Task: estimate the r²SCAN result for the V(Si) (q = 0) defect (next to 9 Si, 4 Ti and 1 W) in Ti3WSi8 in No. 21 (24-atom supercell, elemental reference states).
Answer: defect formation energy 1.94 eV

Task: estimate the HSE result for Pd5Te2 in No. 12 (remark: doubtful: it includes the strain energy of another functional's geometry).
Answer: energy of formation -0.47 eV per atom